Calculated properties

Formula; System; Theory; Remark; BE(Zn 2p3/2) relative to E_vac of the surface prior to adsorption (single-line experimental calibration) [eV]
hydroxylated wurtzite ZnO(0001) (5.6 bridging OH/nm²); "surface Zn atom (bonded to 3 O, and to C and Zn of the adsorbate; 1.2 Å below the adsorbate-free surface's top heavy atom) beside intact adsorbed ZnEt2, coverage 0.92 × 10¹⁴ cm⁻²"; HSE06 ΔSCF on r2SCAN+rVV10 geometries; "its lab check passed, but had no case like this; the slab has an unscreened polarization field; the slab's own field lowers the top's lines by roughly 0.2 eV against the substrate's; its calibration, in a metal, may not carry over; at best metastable, as a reacted form is lower; a bond of the surface opens"; 1024.80